First-principles data

When the reactant complex (RC) for C6H5NH2 + Si(OCH3)(OSiH3)3 → Si(OH)(OSiH3)3 + C6H5NHCH3 in the gas phase (singlet; second reactant: a molecular model of a methoxy group; surface modeled: silica) is calculated with ωB97X-D3(BJ), the C–N distance (bond formed in the reaction) is 4.21 angstrom and the Mayer bond index of the C-N bond that the reaction creates is 0.00.
We ran ωB97X-D3(BJ) on gaseous NCO (name: the neutral radical of the isocyanato ligand) and found that its C–N distance is 1.224 angstrom, its C–O distance is 1.172 angstrom and its ∠N–C–O is 180 °.